Simulation summary

LaOs$_2$Ge$_2$ (I4/mmm)
functional: PBEsol
stiffness matrix element C33: 207.8 GPa
stiffness matrix element C44: 69.48 GPa
ν (Hill average): 0.299
longitudinal sound speed in the polycrystalline material: 4.446 km s⁻¹
aggregate shear-wave velocity V$_S$: 2.382 km s⁻¹
Debye temperature Θ$_D$ from the average sound velocity: 300.0 K

CsRb$_3$Gd$_4$S$_8$ (R$\bar{3}$m)
functional: r2SCAN
stiffness matrix element C33: 79.82 GPa
stiffness matrix element C44: 25.46 GPa
maximum spin magnetic moment on a single atom: 7.004 μ_B
ν (Hill average): 0.247
longitudinal sound speed in the polycrystalline material: 4.167 km s⁻¹
aggregate shear-wave velocity V$_S$: 2.415 km s⁻¹